C$_{2}$P$_{4}$O$_{4}$S$_{4}$F$_{4}$ (P2/c, #13) was studied in r2SCAN+rVV10, where its VB1–VB2 splitting equals 0.01 eV.
Within r2SCAN+rVV10, C$_{5}$H$_{11}$N$_{2}$O$_{5}$P (P$\bar{1}$, #2) is found to have an EFG V$_{zz}$ (P) of -3.22 ×10²¹ V/m² and a P quadrupolar asymmetry parameter η$_{Q}$ of 0.48.
Within r²SCAN, SrSiO3 (R-3c) is found to have a ΔH$_{f}$ of -3.19 eV atom⁻¹. Experiment gives SrSiO3 (C2/c) a formation enthalpy of -1633.9 kJ/mol (298 K).
Pt$_{4}$BiP (C2/m, #12) was studied in r²SCAN, where its N(E$_{F}$) equals 0.36 per eV per atom.
Gd$_{2}$RuB$_{6}$ (Pbam, #55) was studied in r²SCAN, where its average volume per atom equals 10.9 Å3/atom.
Within r²SCAN, ScIr2SiB (I4mm) is found to have an intraband plasma frequency of 5.38 eV, a square root of the mean-square Fermi velocity of 7.73 ×10⁵ m/s, a resistivity–mean free path product (ρλ) of 13.2 ×10⁻¹⁶ Ω m², a lowest plasma frequency ω$_{p}$ of 4.82 eV, a maximum plasma energy ħω_p of 6.36 eV and a best-axis ρλ of 9.70 ×10⁻¹⁶ Ω m².
wurtzite-stannite Cu$_{2}$HgSiS$_{4}$ was studied in HSE, where its theoretical smallest direct band-gap energy E$_{g}$,dir equals 1.64 eV, its theoretical band-gap energy (incl. SOC) equals 1.64 eV and its theoretical direct gap E$_{g}$,dir with spin-orbit coupling included equals 1.64 eV.
Within r2SCAN+rVV10, Cu$_{3}$(SeO$_{3}$)$_{2}$F$_{2}$ (C2/m, #12) is found to have a magnetic moment of 0.00 μ_B/atom.
Within r²SCAN, LaScTcO6 (C2) is found to have an electron effective mass for density of states calculations of 6.7 m_e, a N$_{c}$ at 300 K of 4.3e+20 cm^-3, a spacing of the two lowest conduction bands in the spin channel of the CBM of 0.04 eV, an E$_{CBM}$(opposite spin) − E$_{CBM}$ of 0.38 eV, a hole mass of 12 m_e and a hole DOS mass m$_{dh}$ of 10 m_e.
ScMnAsO (P4/nmm, #129) was studied in r²SCAN, where its elastic modulus c$_{11}$ equals 165 GPa, its elastic modulus c$_{12}$ equals 62.2 GPa, its elastic modulus c$_{13}$ equals 49.6 GPa, its elastic modulus c$_{33}$ equals 123 GPa, its elastic modulus c$_{44}$ equals 6.8 GPa and its elastic modulus c$_{66}$ equals 68.1 GPa.
Within r2SCAN+rVV10 shifted to the HSE06 gap, C$_{10}$H$_{10}$N$_{4}$ (P2$_{1}$2$_{1}$2, #18) is found to have a n (E ∥ a, λ = 589 nm) of 1.89, a b-axis refractive index at 589 nm of 2.00 and a refractive index n in the crystallographic c direction at λ = 589 nm of 1.59.
Within r2SCAN+U, RbFeF$_{4}$ (P4/mbm, #127) is found to have a rate of change of the band gap with pressure of -16.0 meV/GPa, a theoretical volume deformation potential of the band gap a$_{V}$ of 0.69 eV, a theoretical hydrostatic deformation potential of the lowest direct gap (dE/d ln V) of 0.69 eV, a d ln M/d ln V of 0.02 and a bulk modulus of elasticity of 43.1 GPa.
Within r²SCAN, Ca$_{2}$MgRh$_{3}$ (P6$_{3}$/mmc, #194) is found to have a NN Rh–Rh separation of 2.66 Å, a distance between the nearest magnesium and rhodium atoms of 2.67 Å and a NN Ca–Ca separation of 3.05 Å.
RbNiPu$_{2}$S$_{4}$ (Cmcm, #63) was studied in HSE, where its theoretical smallest direct band-gap energy E$_{g}$,dir equals 0.58 eV.
Ta$_{5}$W$_{4}$Mn (P4/mmm, #123) was studied in r²SCAN, where its ΔH$_{f}$ equals -0.08 eV atom⁻¹.
Within r²SCAN, ScTiAl6 (P-6m2) is found to have an intensity reflection coefficient at 450 nm of 57 %, an intensity reflection coefficient at 550 nm of 57 %, an intensity reflection coefficient at 633 nm of 57 % and an intensity reflection coefficient at 650 nm of 56 %.
RuPt$_{6}$Zn (P4/mmm, #123) was studied in r²SCAN, where its absorption cross section per particle volume (C$_{abs}$/V) for a small sphere immersed in water, 400 to 700 nm equals 10 μm²/μm³ and its absorption cross section per particle volume (C$_{abs}$/V) for a small sphere immersed in water, 700 to 1350 nm equals 3.0 μm²/μm³.
Within r2SCAN+rVV10, AgIn$_{3}$Se$_{5}$ (P1, #1) is found to have a shear modulus μ of 15.3 GPa, an elastic modulus (E) of 40.1 GPa, a lateral contraction ratio ν of 0.31, a crystal density of 5.59 g/cm³, a bulk modulus of elasticity of 35.0 GPa and an A$_{U}$ of 1.4.
Within r²SCAN, TiNb$_{2}$P (Cmcm, #63) is found to have a modulus of the niobium nuclear quadrupole coupling e²Qq/h of 29.5 MHz, a highest zero-field quadrupole resonance frequency of the Nb nuclei of 4.58 MHz, an EFG V$_{zz}$ (P) of 2.06 ×10²¹ V/m² and a P quadrupolar asymmetry parameter η$_{Q}$ of 0.05.
Rb3K(TeO3)2 (P-3m1) was studied in r²SCAN, where its effective mass of electrons equals 1.30 m_e.
Ca$_{2}$PtAu (Amm2, #38) was studied in r²SCAN, where its elastic modulus c$_{11}$ equals 95.5 GPa, its elastic modulus c$_{12}$ equals 48.2 GPa, its elastic modulus c$_{13}$ equals 55.8 GPa, its elastic modulus c$_{22}$ equals 76.6 GPa, its elastic modulus c$_{23}$ equals 37.0 GPa and its elastic modulus c$_{33}$ equals 111 GPa.
Ca$_{2}$Pd$_{5}$Cu$_{2}$Ag (P4/mbm, #127) was studied in r²SCAN, where its CIELAB lightness L* equals 79, its CIELAB a* equals 1, its b* value equals 5 and its CIELAB chroma equals 5.
Within r²SCAN, In2Ga3Sn2 (P-1) is found to have an occupation n_5s per In atom of 1.2, a barycentre of the filled part of the In 5s band referenced to the Fermi energy of -4.98 eV, an occupation n_5p per In atom of 1.7, a barycentre of the filled part of the In 5p band referenced to the Fermi energy of -3.78 eV, an occupation n_4s per Ga atom of 1.2 and a barycentre of the filled part of the Ga 4s band referenced to the Fermi energy of -6.23 eV.
Ag$_{5}$S (Cmmm, #65) was studied in r²SCAN, where its elastic modulus c$_{11}$ equals 117 GPa, its elastic modulus c$_{12}$ equals 78.2 GPa, its elastic modulus c$_{13}$ equals 92.2 GPa, its elastic modulus c$_{22}$ equals 116 GPa, its elastic modulus c$_{23}$ equals 83.9 GPa and its elastic modulus c$_{33}$ equals 114 GPa.